Computed values

When a sheet of ZnSr2O2I2 in #139 (2-layer-thick film) is calculated with r²SCAN+D3(BJ), the hole mass (harmonic mean over directions) is 0.493 m_e. We ran r²SCAN+SOC on a neutral Si vacancy in Y6Si2PTe3 in #12 (supercell size: 36 atoms, reference: pure elements) (remark: doubtful: it includes the strain energy of another functional's geometry) and found that its formation energy is 2.56 eV. We ran HSE06+D3 on a sheet of HfSnS4 in P21/m (2 layers) and found that its ionization energy is 7.20 eV. When SnAu6Pd in #187 is calculated with r²SCAN+SOC, the density of states within about 0.4 eV of the Fermi level is 0.321 states/eV per atom. We ran HSE06 on the (001) surface of Na5InO4 in Pmmn (10.9 Å film) and found that its surface energy is 0.78 J/m2. When a neutral As vacancy (site 1 of 2) in Ga6SbAs5 in #157 (supercell size: 36 atoms, reference: pure elements) is calculated with r²SCAN (remark: doubtful), the formation energy is 3.14 eV. When rock-salt YN in Fm-3m is calculated with HSE06, the computed band gap is 1.09 eV. Experiment gives it a band gap of 1.5 eV. We ran HISS on Ni2IrGe in #123 and found that its density of states within about 0.4 eV of the Fermi level is 0.377 states/eV per atom. We ran TPSS on ordered Pt2AgSe1.5S1.5 in #156 (remark: doubtful: the gap is so narrow that the bands may be inverted) and found that its mean electron effective mass is 0.16 m_e. We ran r²SCAN on InPd2F8 in #12 and found that its lattice constant a is 9.039 Å, its lattice constant b is 6.858 Å and its lattice constant c is 4.909 Å. When Sr4CaCdN2Bi2 in #123 is calculated with LDA, the volume is 24.5 Å³/atom. We ran r²SCAN+rVV10+SOC on W incorporated on the Sc sublattice (8-fold site) in NiSc3C4 in #71 (on 1 of 12 sublattice sites) and found that its density of states within about 0.4 eV of the Fermi level is 0.327 states/eV per atom. When neutral antisite Al on the Se sublattice in AlCuSe2 in #84 (supercell of 32 atoms) is calculated with DD-RSH-CAM, the computed gap between filled and empty levels is 1.472 eV, the net spin moment of the cell is 1 μB and the largest spin moment on one atom is 0.093 μB. We ran r²SCAN on HfYGe in #129 and found that its lattice constant a is 4.174 Å and its lattice constant c is 7.859 Å. We ran GGA-PBEsol on CuAgF6(11-20) in #148 (t_film = 7.9 Å) and found that its net magnetic moment is 0.00 μB/atom. When Bi substituting for Sb (13-fold site) in Ti2Fe3Sb2 in R3m (1 in 8) is calculated with PET-OMat-S+D3(BJ) (machine-learned potential), the substitution energy is 1.62 eV.